Computed values

MgV3O(PO4)3 (space group P21/m) was studied in r2SCAN+U, where its volume equals 11.7 Å³/atom.